Simulation summary

Calculations on a surface Mo atom (bonded to O and 10 Mo, and to 2 C of the adsorbate; 1.0 Å below the adsorbate-free surface's top heavy atom) beside intact adsorbed tricarbonyl(1,3-cyclohexadiene)ruthenium on Mo(110) surface with a 1/2 ML (2×1) oxygen overlayer in threefold sites (coverage 0.89 per nm²) with r2SCAN+rVV10 (remark: a bond of the surface opens) yield a d(Mo–O) of 2.11 angstrom, a smallest bond length d(Mo–Mo) of 2.60 angstrom, a maximum Mo–Mo bond length of 3.30 angstrom, a shortest Mo–C bond length to the adsorbate of 2.18 angstrom and a maximum Mo–C bond distance to the adsorbate of 2.46 angstrom.